formula; system; theory; remark; ionization potential (IP) at the face nearest the dopants [eV]; ionization energy at the surface far from the dopants [eV]; EEA at the dopant-side face [eV]; electron affinity (EA) at the face farther from the dopants [eV]; calculated E_gap (counting any surface states) [eV]
freestanding (-111)-oriented monoclinic Hf0.5Zr0.5O2 (P21/c) thin film with a thickness of 6 cation layers; Hf and Zr in alternate planes, bare, doped with 1 N for O and 1 F for O per 44 Å² cell, dopants in the second cation layer; r2SCAN+rVV10; "not checked against measurements; the k-mesh can miss a band edge"; 6.91; 6.83; 2.95; 2.87; 3.97